| formula | space group | system | theory | remark | result |
|---|---|---|---|---|---|
| ZnGeAsP | I212121 | temperature: 300, mass of: P, mass: 9.0 | Boltzmann equation in r2SCAN, with P's mass set to 9 | - | Tr(κph)/3 at T = 300 K from the phonon Boltzmann equation at the r2SCAN level, with one atomic species assigned a different mass 22.48 W/m·K; r2SCAN Boltzmann-transport lattice thermal conductivity κl along the best-conducting direction at 300 K after mass substitution on one element 23.38 W/m·K; κ_lat along the lowest-conductivity axis (T = 300 K, BTE, r²SCAN, mass of one atomic species changed) 21.81 W/m·K; ratio of maximum to minimum directional lattice thermal conductivity at 300 K from the Boltzmann transport equation with r2SCAN and an altered atomic mass for one element 1.07; isotopically pure average lattice thermal conductivity at 300 K (r2SCAN, BTE, one element's mass changed) 23.72 W/m·K; r²SCAN BTE mode-averaged phonon linewidth normalized by frequency at 300 K with mass substitution on one element 0.50 % |
| magnesium indium gallium telluride MgInGaTe4 | I-4 | temperature: 300, mass of: Mg, mass: 114.8 | Boltzmann equation in r2SCAN, with Mg's mass set to 114.8 | - | Tr(κph)/3 at T = 300 K from the phonon Boltzmann equation at the r2SCAN level, with one atomic species assigned a different mass 3.85 W/m·K; r2SCAN Boltzmann-transport lattice thermal conductivity κl along the best-conducting direction at 300 K after mass substitution on one element 4.45 W/m·K; κ_lat along the lowest-conductivity axis (T = 300 K, BTE, r²SCAN, mass of one atomic species changed) 2.64 W/m·K; ratio of maximum to minimum directional lattice thermal conductivity at 300 K from the Boltzmann transport equation with r2SCAN and an altered atomic mass for one element 1.69; isotopically pure average lattice thermal conductivity at 300 K (r2SCAN, BTE, one element's mass changed) 3.92 W/m·K; r²SCAN BTE mode-averaged phonon linewidth normalized by frequency at 300 K with mass substitution on one element 1.00 % |
| gadolinium bismuth telluride GdBiTe | P4/nmm | temperature: 300, grain: 50, mass of: Bi, mass: 52.2 | Boltzmann equation in r2SCAN, with Bi's mass set to 52.2 | without scattering by electrons or spins; metallic, and in good metals electrons carry most of the heat; the lattice part leaves out scattering by electrons, so may be too high | Tr(κph)/3 at T = 300 K from the phonon Boltzmann equation at the r2SCAN level, with one atomic species assigned a different mass 6.20 W/m·K; r2SCAN Boltzmann-transport lattice thermal conductivity κl along the best-conducting direction at 300 K after mass substitution on one element 8.38 W/m·K; κ_lat along the lowest-conductivity axis (T = 300 K, BTE, r²SCAN, mass of one atomic species changed) 1.85 W/m·K; ratio of maximum to minimum directional lattice thermal conductivity at 300 K from the Boltzmann transport equation with r2SCAN and an altered atomic mass for one element 4.54; isotopically pure average lattice thermal conductivity at 300 K (r2SCAN, BTE, one element's mass changed) 6.26 W/m·K; a-axis lattice thermal conductivity κ_lat at 300 K with mass substitution on one element (r2SCAN, phonon BTE) 8.38 W/m·K |
| aluminum tin oxide Al2Sn4O11 | P-1 | temperature: 300, mass of: Sn, mass: 28.1 | Boltzmann equation in r2SCAN+rVV10, with Sn's mass set to 28.1 | - | Tr(κph)/3 at T = 300 K from the phonon Boltzmann equation at the r2SCAN level, with one atomic species assigned a different mass 20.72 W/m·K; r2SCAN Boltzmann-transport lattice thermal conductivity κl along the best-conducting direction at 300 K after mass substitution on one element 24.93 W/m·K; κ_lat along the lowest-conductivity axis (T = 300 K, BTE, r²SCAN, mass of one atomic species changed) 17.34 W/m·K; ratio of maximum to minimum directional lattice thermal conductivity at 300 K from the Boltzmann transport equation with r2SCAN and an altered atomic mass for one element 1.44; isotopically pure average lattice thermal conductivity at 300 K (r2SCAN, BTE, one element's mass changed) 20.85 W/m·K; r²SCAN BTE mode-averaged phonon linewidth normalized by frequency at 300 K with mass substitution on one element 0.80 % |
| Al2TeSe4 | I4/m | temperature: 300, mass of: Al, mass: 114.8 | Boltzmann equation in r2SCAN+rVV10, with Al's mass set to 114.8 | - | Tr(κph)/3 at T = 300 K from the phonon Boltzmann equation at the r2SCAN level, with one atomic species assigned a different mass 4.91 W/m·K; r2SCAN Boltzmann-transport lattice thermal conductivity κl along the best-conducting direction at 300 K after mass substitution on one element 6.55 W/m·K; κ_lat along the lowest-conductivity axis (T = 300 K, BTE, r²SCAN, mass of one atomic species changed) 4.09 W/m·K; ratio of maximum to minimum directional lattice thermal conductivity at 300 K from the Boltzmann transport equation with r2SCAN and an altered atomic mass for one element 1.60; isotopically pure average lattice thermal conductivity at 300 K (r2SCAN, BTE, one element's mass changed) 5.00 W/m·K; r²SCAN BTE mode-averaged phonon linewidth normalized by frequency at 300 K with mass substitution on one element 1.08 % |
| indium oxide InO | I4/mmm | temperature: 300, mass of: O, mass: 79.0 | Boltzmann equation in r2SCAN+rVV10, with O's mass set to 79 | - | Tr(κph)/3 at T = 300 K from the phonon Boltzmann equation at the r2SCAN level, with one atomic species assigned a different mass 17.83 W/m·K; r2SCAN Boltzmann-transport lattice thermal conductivity κl along the best-conducting direction at 300 K after mass substitution on one element 20.13 W/m·K; κ_lat along the lowest-conductivity axis (T = 300 K, BTE, r²SCAN, mass of one atomic species changed) 13.22 W/m·K; ratio of maximum to minimum directional lattice thermal conductivity at 300 K from the Boltzmann transport equation with r2SCAN and an altered atomic mass for one element 1.52; isotopically pure average lattice thermal conductivity at 300 K (r2SCAN, BTE, one element's mass changed) 17.85 W/m·K; r²SCAN BTE mode-averaged phonon linewidth normalized by frequency at 300 K with mass substitution on one element 1.28 % |
| chalcopyrite LiAlTe2 | - | temperature: 300, mass of: Li, mass: 63.5 | Boltzmann equation in r2SCAN, with Li's mass set to 63.5 | - | Tr(κph)/3 at T = 300 K from the phonon Boltzmann equation at the r2SCAN level, with one atomic species assigned a different mass 3.74 W/m·K; r2SCAN Boltzmann-transport lattice thermal conductivity κl along the best-conducting direction at 300 K after mass substitution on one element 4.16 W/m·K; κ_lat along the lowest-conductivity axis (T = 300 K, BTE, r²SCAN, mass of one atomic species changed) 3.53 W/m·K; ratio of maximum to minimum directional lattice thermal conductivity at 300 K from the Boltzmann transport equation with r2SCAN and an altered atomic mass for one element 1.18; isotopically pure average lattice thermal conductivity at 300 K (r2SCAN, BTE, one element's mass changed) 3.81 W/m·K; r²SCAN BTE mode-averaged phonon linewidth normalized by frequency at 300 K with mass substitution on one element 1.22 % |
| MgBeSi2As4 | I-4 | temperature: 300, grain: 20, mass of: As, mass: 31.0 | Boltzmann equation in r2SCAN, with As's mass set to 31 | - | Tr(κph)/3 at T = 300 K from the phonon Boltzmann equation at the r2SCAN level, with one atomic species assigned a different mass 29.73 W/m·K; r2SCAN Boltzmann-transport lattice thermal conductivity κl along the best-conducting direction at 300 K after mass substitution on one element 30.28 W/m·K; κ_lat along the lowest-conductivity axis (T = 300 K, BTE, r²SCAN, mass of one atomic species changed) 29.45 W/m·K; ratio of maximum to minimum directional lattice thermal conductivity at 300 K from the Boltzmann transport equation with r2SCAN and an altered atomic mass for one element 1.03; isotopically pure average lattice thermal conductivity at 300 K (r2SCAN, BTE, one element's mass changed) 30.46 W/m·K; r²SCAN BTE mode-averaged phonon linewidth normalized by frequency at 300 K with mass substitution on one element 0.47 % |
| Mg2ZnO3 | P-3m1 | temperature: 300, mass of: Zn, mass: 24.3 | Boltzmann equation in r2SCAN+rVV10, with Zn's mass set to 24.3 | - | Tr(κph)/3 at T = 300 K from the phonon Boltzmann equation at the r2SCAN level, with one atomic species assigned a different mass 26.23 W/m·K; r2SCAN Boltzmann-transport lattice thermal conductivity κl along the best-conducting direction at 300 K after mass substitution on one element 27.86 W/m·K; κ_lat along the lowest-conductivity axis (T = 300 K, BTE, r²SCAN, mass of one atomic species changed) 22.96 W/m·K; ratio of maximum to minimum directional lattice thermal conductivity at 300 K from the Boltzmann transport equation with r2SCAN and an altered atomic mass for one element 1.21; isotopically pure average lattice thermal conductivity at 300 K (r2SCAN, BTE, one element's mass changed) 27.86 W/m·K; r²SCAN BTE mode-averaged phonon linewidth normalized by frequency at 300 K with mass substitution on one element 1.21 % |
| Cu2BeSiTe4 | I-4 | temperature: 300, mass of: Cu, mass: 107.9 | Boltzmann equation in r2SCAN+rVV10, with Cu's mass set to 107.9 | - | Tr(κph)/3 at T = 300 K from the phonon Boltzmann equation at the r2SCAN level, with one atomic species assigned a different mass 7.57 W/m·K; r2SCAN Boltzmann-transport lattice thermal conductivity κl along the best-conducting direction at 300 K after mass substitution on one element 7.65 W/m·K; κ_lat along the lowest-conductivity axis (T = 300 K, BTE, r²SCAN, mass of one atomic species changed) 7.41 W/m·K; ratio of maximum to minimum directional lattice thermal conductivity at 300 K from the Boltzmann transport equation with r2SCAN and an altered atomic mass for one element 1.03; isotopically pure average lattice thermal conductivity at 300 K (r2SCAN, BTE, one element's mass changed) 7.73 W/m·K; r²SCAN BTE mode-averaged phonon linewidth normalized by frequency at 300 K with mass substitution on one element 0.90 % |
| LaY3S6 | P21/m | temperature: 300, mass of: La, mass: 209.0 | Boltzmann equation in r2SCAN+rVV10, with La's mass set to 209 | - | Tr(κph)/3 at T = 300 K from the phonon Boltzmann equation at the r2SCAN level, with one atomic species assigned a different mass 3.45 W/m·K; r2SCAN Boltzmann-transport lattice thermal conductivity κl along the best-conducting direction at 300 K after mass substitution on one element 4.69 W/m·K; κ_lat along the lowest-conductivity axis (T = 300 K, BTE, r²SCAN, mass of one atomic species changed) 2.41 W/m·K; ratio of maximum to minimum directional lattice thermal conductivity at 300 K from the Boltzmann transport equation with r2SCAN and an altered atomic mass for one element 1.95; isotopically pure average lattice thermal conductivity at 300 K (r2SCAN, BTE, one element's mass changed) 3.45 W/m·K; r²SCAN BTE mode-averaged phonon linewidth normalized by frequency at 300 K with mass substitution on one element 1.41 % |
| Mg2Te3O8 | C2/c | temperature: 300, mass of: Mg, mass: 65.4 | Boltzmann equation in r2SCAN, with Mg's mass set to 65.4 | - | Tr(κph)/3 at T = 300 K from the phonon Boltzmann equation at the r2SCAN level, with one atomic species assigned a different mass 2.98 W/m·K; r2SCAN Boltzmann-transport lattice thermal conductivity κl along the best-conducting direction at 300 K after mass substitution on one element 3.68 W/m·K; κ_lat along the lowest-conductivity axis (T = 300 K, BTE, r²SCAN, mass of one atomic species changed) 2.63 W/m·K; ratio of maximum to minimum directional lattice thermal conductivity at 300 K from the Boltzmann transport equation with r2SCAN and an altered atomic mass for one element 1.40; isotopically pure average lattice thermal conductivity at 300 K (r2SCAN, BTE, one element's mass changed) 3.00 W/m·K; r²SCAN BTE mode-averaged phonon linewidth normalized by frequency at 300 K with mass substitution on one element 2.40 % |
| Cd2SnSiP4 | I-4 | temperature: 300, mass of: Si, mass: 72.6 | Boltzmann equation in r2SCAN+rVV10, with Si's mass set to 72.6 | - | Tr(κph)/3 at T = 300 K from the phonon Boltzmann equation at the r2SCAN level, with one atomic species assigned a different mass 13.48 W/m·K; r2SCAN Boltzmann-transport lattice thermal conductivity κl along the best-conducting direction at 300 K after mass substitution on one element 14.06 W/m·K; κ_lat along the lowest-conductivity axis (T = 300 K, BTE, r²SCAN, mass of one atomic species changed) 12.32 W/m·K; ratio of maximum to minimum directional lattice thermal conductivity at 300 K from the Boltzmann transport equation with r2SCAN and an altered atomic mass for one element 1.14; isotopically pure average lattice thermal conductivity at 300 K (r2SCAN, BTE, one element's mass changed) 14.02 W/m·K; r²SCAN BTE mode-averaged phonon linewidth normalized by frequency at 300 K with mass substitution on one element 0.60 % |
| potassium copper niobium selenide K2CuNbSe4 | Fddd | temperature: 300, mass of: K, mass: 85.5 | Boltzmann equation in r2SCAN, with K's mass set to 85.5 | - | Tr(κph)/3 at T = 300 K from the phonon Boltzmann equation at the r2SCAN level, with one atomic species assigned a different mass 0.45 W/m·K; r2SCAN Boltzmann-transport lattice thermal conductivity κl along the best-conducting direction at 300 K after mass substitution on one element 0.82 W/m·K; κ_lat along the lowest-conductivity axis (T = 300 K, BTE, r²SCAN, mass of one atomic species changed) 0.23 W/m·K; ratio of maximum to minimum directional lattice thermal conductivity at 300 K from the Boltzmann transport equation with r2SCAN and an altered atomic mass for one element 3.62; isotopically pure average lattice thermal conductivity at 300 K (r2SCAN, BTE, one element's mass changed) 0.45 W/m·K; r²SCAN BTE mode-averaged phonon linewidth normalized by frequency at 300 K with mass substitution on one element 7.13 % |
| wurtzite-derived Zn2PN3 | - | temperature: 300, mass of: P, mass: 92.9 | Boltzmann equation in r2SCAN, with P's mass set to 92.9 | - | Tr(κph)/3 at T = 300 K from the phonon Boltzmann equation at the r2SCAN level, with one atomic species assigned a different mass 33.37 W/m·K; r2SCAN Boltzmann-transport lattice thermal conductivity κl along the best-conducting direction at 300 K after mass substitution on one element 37.10 W/m·K; κ_lat along the lowest-conductivity axis (T = 300 K, BTE, r²SCAN, mass of one atomic species changed) 31.07 W/m·K; ratio of maximum to minimum directional lattice thermal conductivity at 300 K from the Boltzmann transport equation with r2SCAN and an altered atomic mass for one element 1.19; isotopically pure average lattice thermal conductivity at 300 K (r2SCAN, BTE, one element's mass changed) 34.48 W/m·K; r²SCAN BTE mode-averaged phonon linewidth normalized by frequency at 300 K with mass substitution on one element 1.20 % |
| HfSeS | P3m1 | temperature: 300, mass of: Hf, mass: 118.7 | Boltzmann equation in r2SCAN+rVV10, with Hf's mass set to 118.7 | - | Tr(κph)/3 at T = 300 K from the phonon Boltzmann equation at the r2SCAN level, with one atomic species assigned a different mass 10.79 W/m·K; r2SCAN Boltzmann-transport lattice thermal conductivity κl along the best-conducting direction at 300 K after mass substitution on one element 14.90 W/m·K; κ_lat along the lowest-conductivity axis (T = 300 K, BTE, r²SCAN, mass of one atomic species changed) 2.56 W/m·K; ratio of maximum to minimum directional lattice thermal conductivity at 300 K from the Boltzmann transport equation with r2SCAN and an altered atomic mass for one element 5.82; isotopically pure average lattice thermal conductivity at 300 K (r2SCAN, BTE, one element's mass changed) 10.89 W/m·K; r²SCAN BTE mode-averaged phonon linewidth normalized by frequency at 300 K with mass substitution on one element 2.58 % |